Simulation summary

r2SCANh run on α-niobium dioxide (I41/a) finished: net magnetization = 0.00 μB/atom
r²SCAN run on Pd7SnSb2 (I4/mmm) finished: net magnetization = 0.00 μB/atom
r²SCAN run on C14 CeOs2 finished: net magnetization = 0.00 μB/atom
GGA-PBEsol run on Hf3GeN (Cmcm) finished: net magnetization = 0.00 μB/atom
r2SCAN+U run on Mg3Fe4V6O24 (P-1) finished: net magnetization = 0.00 μB/atom
r²SCAN run on HfCoAs (P4/nmm) finished: net magnetization = 0.00 μB/atom
r²SCAN run on holmium stannate pyrochlore (remark: 4f moments left out) finished: net magnetization = 0.00 μB/atom
r2SCANh run on ordered CdTe0.75Se0.25 (Pmm2) finished: net magnetization = 0.00 μB/atom
r2SCAN+rVV10 run on PbO (lead(II) oxide) (Cmcm) finished: net magnetization = 0.00 μB/atom
r2SCAN+rVV10 run on TlAgCdTe3 (Cm) finished: net magnetization = 0.00 μB/atom
r²SCAN run on Hf2PbC (P63/mmc) finished: net magnetization = 0.00 μB/atom
rev-vdW-DF2 run on InSeS (P21/c) finished: net magnetization = 0.00 μB/atom